InAs1−xPx (x = 0.5625)/InxGa1−xAs (x = 0.75) heterojunction on a (110) InAs0.4375P0.5625 substrate by HSE06 + spin-orbit coupling => conduction-band edge of the second layer above that of the first layer -0.225 eV, valence-band edge of the first layer above that of the second layer -0.227 eV, theoretical energy gap of the first layer 0.875 eV, theoretical energy gap of the second layer 0.423 eV
BaSnxTi1−xO3 (x = 0.25)/SrSnO3 heterojunction on a (001) BaSn0.25Ti0.75O3 substrate by a dielectric-dependent hybrid + spin-orbit coupling (remark: this method failed a lab check: barrier for electrons) => conduction-band edge of the second layer above that of the first layer 0.223 eV
HgxCd1−xS (x = 0.5)/Hg0.375Zn0.625Se0.6875Te0.3125 heterojunction on a (001) Hg0.0625Cd0.9375S substrate by HSE06 + spin-orbit coupling => conduction-band edge of the second layer above that of the first layer 0.469 eV, valence-band edge of the first layer above that of the second layer -0.769 eV, theoretical energy gap of the first layer 1.16 eV, theoretical energy gap of the second layer 0.857 eV
In0.125Al0.875As0.8125P0.1875/AlAs1−xPx (x = 0.0625) heterojunction on a (001) GaAs substrate by HSE06 + spin-orbit coupling => conduction-band edge of the second layer above that of the first layer -0.0145 eV, valence-band edge of the first layer above that of the second layer 0.0756 eV, theoretical energy gap of the first layer 1.93 eV, theoretical energy gap of the second layer 1.99 eV
InxGa1−xAs (x = 0.125)/GaAs1−xPx (x = 0.1875) heterojunction on a (001) GaAs substrate by HSE06 + spin-orbit coupling => conduction-band edge of the second layer above that of the first layer 0.249 eV, valence-band edge of the first layer above that of the second layer 0.121 eV, theoretical energy gap of the first layer 1.09 eV, theoretical energy gap of the second layer 1.46 eV
InAs1−xSbx (x = 0.4375)/AlAs1−xSbx (x = 0.75) heterojunction on a (001) GaSb substrate by HSE06 + spin-orbit coupling (remark: a layer has next to no gap) => conduction-band edge of the second layer above that of the first layer 0.997 eV, valence-band edge of the first layer above that of the second layer 0.344 eV, theoretical energy gap of the first layer 0.0393 eV, theoretical energy gap of the second layer 1.38 eV
BaHfxTi1−xO3 (x = 0.75)/LaxY1−xScO3 (x = 0.5) heterojunction on a (001) PrScO3 substrate by a dielectric-dependent hybrid + spin-orbit coupling (remark: this method failed a lab check: barrier for electrons) => conduction-band edge of the second layer above that of the first layer 1.80 eV
In0.8125Ga0.1875As0.0625P0.9375/In0.6875Ga0.3125As0.625P0.375 heterojunction on a (001) InP substrate by HSE06 + spin-orbit coupling => conduction-band edge of the second layer above that of the first layer -0.263 eV, valence-band edge of the first layer above that of the second layer -0.218 eV, theoretical energy gap of the first layer 1.32 eV, theoretical energy gap of the second layer 0.836 eV
AlP0.375Sb0.625/Al0.9375Ga0.0625P0.25Sb0.75 on InP(001) by HSE06 + spin-orbit coupling => conduction-band edge of the second layer above that of the first layer 0.103 eV, valence-band edge of the first layer above that of the second layer -0.207 eV, theoretical energy gap of the first layer 1.38 eV, theoretical energy gap of the second layer 1.28 eV
Ge/ZnS0.125Se0.8125Te0.0625 heterojunction on a (110) Ge substrate by HSE06 + spin-orbit coupling (remark: this method failed a lab check: barrier for electrons) => conduction-band edge of the second layer above that of the first layer 0.0357 eV
In0.4375Al0.5625As0.75Sb0.25/In0.4375Al0.5625As0.25Sb0.75 heterojunction on a (001) InAs substrate by HSE06 + spin-orbit coupling => conduction-band edge of the second layer above that of the first layer 0.405 eV, valence-band edge of the first layer above that of the second layer -0.332 eV, theoretical energy gap of the first layer 1.02 eV, theoretical energy gap of the second layer 1.09 eV
β-AlInxGa1−xO3 (x = 0.5)/β-Ga2O3 heterojunction on a (010) β-Ga2O3 substrate by a dielectric-dependent hybrid + spin-orbit coupling => conduction-band edge of the second layer above that of the first layer -0.0607 eV, theoretical energy gap of the first layer 5.14 eV, theoretical energy gap of the second layer 5.04 eV
β-(AlxGa1−x)2O3 (x = 0.25)/β-Al0.75In0.5Ga0.75O3 heterojunction on a (001) β-Ga2O3 substrate by a dielectric-dependent hybrid + spin-orbit coupling => conduction-band edge of the second layer above that of the first layer -0.311 eV, theoretical energy gap of the first layer 5.39 eV, theoretical energy gap of the second layer 4.99 eV
β-AlxIn1−xGaO3 (x = 0.75)/β-(AlxGa1−x)2O3 (x = 0.75) heterojunction on a (001) β-Al0.5Ga1.5O3 substrate by a dielectric-dependent hybrid + spin-orbit coupling => conduction-band edge of the second layer above that of the first layer 0.907 eV, theoretical energy gap of the first layer 5.58 eV, theoretical energy gap of the second layer 6.75 eV
ZnSe/Hg0.375Zn0.625S0.5625Se0.4375 on ZnSe(001) by HSE06 + spin-orbit coupling => conduction-band edge of the second layer above that of the first layer -0.847 eV, valence-band edge of the first layer above that of the second layer 0.0251 eV, theoretical energy gap of the first layer 2.32 eV, theoretical energy gap of the second layer 1.50 eV
GaAs1−xPx (x = 0.125)/InxGa1−xP (x = 0.125) heterojunction on a (110) In0.375Ga0.625P substrate by HSE06 + spin-orbit coupling => conduction-band edge of the second layer above that of the first layer 0.131 eV, valence-band edge of the first layer above that of the second layer 0.385 eV, theoretical energy gap of the first layer 1.49 eV, theoretical energy gap of the second layer 2.01 eV
InxGa1−xP (x = 0.5625)/AlP1−xSbx (x = 0.625) heterojunction on a (001) InP substrate by HSE06 + spin-orbit coupling => conduction-band edge of the second layer above that of the first layer 0.306 eV, valence-band edge of the first layer above that of the second layer -0.283 eV, theoretical energy gap of the first layer 1.36 eV, theoretical energy gap of the second layer 1.38 eV
Zn0.1875Cd0.8125S0.0625Se0.9375/AlAs1−xSbx (x = 0.5) heterojunction on a (110) InP substrate by HSE06 + spin-orbit coupling (remark: this method failed a lab check: barrier for electrons) => conduction-band edge of the second layer above that of the first layer 0.959 eV
KxAg1−xTaO3 (x = 0.5)/Sr0.5Ca0.5Sn0.25Ti0.75O3 heterojunction on a (001) K0.5Ag0.5TaO3 substrate by a dielectric-dependent hybrid + spin-orbit coupling (remark: this method failed a lab check: barrier for electrons) => conduction-band edge of the second layer above that of the first layer 0.0742 eV
K0.5Na0.5TaO3/KNbO3 on K0.5Na0.5TaO3(001) by a dielectric-dependent hybrid + spin-orbit coupling (remark: this method failed a lab check: barrier for electrons) => conduction-band edge of the second layer above that of the first layer -0.802 eV
In0.25Al0.3125Ga0.4375N/AlxGa1−xN (x = 0.125) heterojunction on a (0001) Cd0.0625Zn0.9375O substrate by HSE06 + spin-orbit coupling => conduction-band edge of the second layer above that of the first layer 0.326 eV, theoretical energy gap of the first layer 2.86 eV, theoretical energy gap of the second layer 3.13 eV
In0.75Al0.25As0.75Sb0.25/InxGa1−xSb (x = 0.125) heterojunction on a (001) GaSb substrate by HSE06 + spin-orbit coupling => conduction-band edge of the second layer above that of the first layer 0.446 eV, valence-band edge of the first layer above that of the second layer -0.523 eV, theoretical energy gap of the first layer 0.531 eV, theoretical energy gap of the second layer 0.453 eV
InxGa1−xSb (x = 0.3125)/InxAl1−xSb (x = 0.6875) heterojunction on a (001) In0.25Al0.75Sb substrate by HSE06 + spin-orbit coupling => conduction-band edge of the second layer above that of the first layer 0.391 eV, valence-band edge of the first layer above that of the second layer 0.0437 eV, theoretical energy gap of the first layer 0.255 eV, theoretical energy gap of the second layer 0.690 eV
HgxMg1−xTe (x = 0.625)/CdTe heterojunction on a (001) Hg0.625Mg0.375Te substrate by HSE06 + spin-orbit coupling => conduction-band edge of the second layer above that of the first layer 0.399 eV, valence-band edge of the first layer above that of the second layer 0.0825 eV, theoretical energy gap of the first layer 0.784 eV, theoretical energy gap of the second layer 1.26 eV